First-principles data

compound; space group; system; method; remark; result
amorphous InGaZnO4 cooled from the melt at 3 K/ps; -; "H atom (neighbours Ga at 1.61 Å (which has 3 O), Zn at 1.72 Å (3 O); nearest O at 2.54 and 2.77 Å) at an O vacancy holding one H (charge +1; as H on metal; the missing O was bonded to 2 Ga and 1 Zn; nearest metals Ga at 1.7 Å, Zn at 1.8 Å, Ga at 2.1 Å, Zn at 3.6 Å and In at 3.6 Å)"; r2SCAN; "such values missed their lab check, which had only other elements; a learned potential made the glass; includes a lasting rearrangement of the glass"; "electric quadrupole coupling constant C_Q of the ²H nucleus 0.100 MHz; electric-field-gradient (EFG) asymmetry η 0.12"
half-monolayer (2×1) phase of O in triply coordinated sites on Mo(110); -; Si atom (bonded to 2 C and 2 N, and to O of the surface) of intact adsorbed SiMe2(NMe2)2, adsorbate coverage of 0.89 per nm²; r2SCAN+rVV10; -; "d_min(Si–C) 1.88 Å; longest Si–C bond length 1.91 Å; d_min(Si–N) 1.92 Å; longest Si–N bond length 1.93 Å; Si–O(surf) bond length 1.91 Å; height relative to the topmost heavy atom of the surface before adsorption 1.9 Å"
Sb5 cluster adsorbed on the clean (-111) surface of monoclinic HfO2; -; lowest total energy among the structures sampled, no cluster-surface reaction; PBEsol; the same calculation in r2SCAN+rVV10 missed its lab check; "average adatom–adatom binding energy per atom of the cluster, isolated-adatom reference (positive = attractive) 1.39 eV; energy to remove one atom from the cluster as an isolated adatom 0.96 eV; energy released per atom on forming the adsorbed cluster from free gas-phase atoms (positive if exothermic) 2.66 eV; binding energy relative to separate adsorbed clusters of 3 and 2 atoms (positive if bound) 0.85 eV"
quartz (SiO2); P3_221; N_O, M_tot = 2 μ_B at q = +1, M_tot = 1 μ_B at q = 0; HISS; such values missed their lab check; "E_rel (q = +1, from the q = 0 geometry) 1.57 eV; dimensionless Huang–Rhys coupling constant S for the defect relaxing in charge state +1 from its charge 0 geometry 30; ħω_eff, charge state q = +1, along the +1/0 configuration coordinate 44 meV; E_rel (q = 0, from the q = +1 geometry) 1.73 eV; dimensionless Huang–Rhys coupling constant S for the defect relaxing in charge state 0 from its charge +1 geometry 31; ħω_eff, charge state q = 0, along the +1/0 configuration coordinate 49 meV"
bare Ru(0001) slab; -; "(cyclopentadienyl)tris(dimethylamido)hafnium adsorbed on a full inhibitor layer of acetylacetone (enol) (bound by Hacac → C5H7O2* + ½ H2; 2.5 per nm²), 1.57 nm² periodic slab model"; r2SCAN+rVV10; -; "closest-contact distance r_min from adsorbate H to inhibitor H 2.00 Å; Hf height of the precursor above the pristine layer's top heavy atom 0.3 Å; Bader charge of the adsorbate 0.03 e"
dimerized Si(100)-(2×1) with one terminal Si-F bond per dimer atom; -; "etch step F2(g) → F (on a further Si and a further Si) + F (on the site's neighbour Si), with the surface's Si-Si parted (the first reaction of F2 near the Si-Si dimer bond of (*Si)2(*SiF)SiF; biaxially strained by -2%), lateral cell size: 1.14 nm²"; r2SCAN+rVV10; -; "zero-point energy correction to the adsorption energy prior to reaction 0.02 eV; ΔZPE_rxn (separated reactants → product) 0.05 eV"
an isolated pair of neutral Ir and Bi atoms; -; lowest electronic state found, spin-unrestricted; scalar-relativistic CCSD(T); unlike r2SCAN's; "difference between the numbers of majority- and minority-spin electrons at 0.9 Å 0.00; difference between the numbers of majority- and minority-spin electrons at 2.4 Å 0.00"
GeH2(OH)–TeGeH3 + H3O⁺(aq) (Ge–Te acid hydrolysis, GeTe cluster model); -; 1 M etchant, +3 explicit H2O, direct reaction, no adduct formed; ωB97M-V/SMD//B3LYP-D4; "this method missed its lab check; probably too high, as the hydronium must stay beside the bond"; "G(reactant complex) − G(separated reactants) at 25 °C 22.1 kJ/mol; Gibbs energy of the first transition state relative to the separated reactants (3 H transfers, 25 °C) 106.5 kJ/mol; free energy of the intermediate before bond cleavage with respect to the isolated reactants at 25 °C 93.2 kJ/mol; Gibbs energy of the second transition state relative to the separated reactants (Ge-O forms and Ge-Te breaks, 25 °C) 98.0 kJ/mol; ΔGPC relative to isolated reactants (T = 25 °C) 55.5 kJ/mol"
bare Cu(111) slab; -; "reaction Hf(NMe2)4 → C8H23HfN4* + H* (by C-H scission; Hf(NMe2)4 = tetrakis(dimethylamido)hafnium) at a full inhibitor layer of 1-hexyne (bound by BuCCH → C6H9* + ½ H2; 6.1 per nm²), 1.48 nm² periodic slab model"; r2SCAN+rVV10; "not checked against measurements; a surface atom is drawn up, over an unknown barrier; from a constrained structure, not a true saddle"; "saddle-point energy relative to the isolated reactants 3.95 eV; activation barrier from the adsorbed state 4.42 eV"
substitutional hydrogen on an oxygen site (H_O) in amorphous In2O3; -; 8 sampled electron trap sites, EF at the CBM; r2SCAN; "a learned potential made the glass; not checked against measurements"; percentage of sites with q = +1 as the lowest-energy charge state 100 %
cubic Ni2ZnGe; Fm-3m; -; r2SCAN + Boltzmann transport with electron-phonon scattering; this method missed its lab check; "resistivity due to electron-phonon scattering at 295 K 14.2 micro-ohm cm; electron mean free path λ at 295 K, from the ρλ product and the phonon-limited resistivity 5.05 nm"
β-Si3N4(0001) with 6.0 NH2/nm² and 6.0 NH/nm²; -; "band of the Si-N stretch of NH2 bonded to Si (mixed with the motion of the slab's own bonds; one mode per cell) at the reacting site before the step N-MoF5* + N2H4 → N-MoF4(NHNH2)* + HF (earlier: MoF6 binds at N-H and loses F as HF; one surface proton had also moved), slab model with a cell area of 1.5 nm²"; PBEsol; "not checked against measurements; less sure, as it couples to atoms that were held"; IR intensity per cell from the dynamic dipole normal to the surface 12 km/mol